[r²SCAN shifted to the HSE06 gap with spin–orbit coupling] YHPo (space group P-6m2): refractive index at long wavelengths = 3.26, electronic permittivity = 10.6, refractive index at 589 nm = 3.94, birefringence at long wavelengths = 0.246, birefringence at 589 nm = 0.382, onset of direct absorption at 1 per μm = 1.73 eV
[r²SCAN] Mg6Rh5Cu (space group No. 71): interband ε2 (3 eV) = 7.8, interband ε2 (5 eV) = 5.7
[r²SCAN] La3Ir2Pt2Ge4 (space group No. 71): wavelength (dip in reflectance) = 530 nm, reflectance (dip in reflectance) = 39 %
[r²SCAN+rVV10 shifted to the HSE06 gap] CsRb3S2 (space group P-4m2): onset of direct absorption at 1 per μm = 3.42 eV, computed onset above band gap = 0.58 eV, onset of direct absorption at 10 per μm = 3.91 eV, direct absorption at 589 nm = 0.00 per μm, efficiency of an ideal solar cell 0.5 μm thick by direct absorption = 1.3 %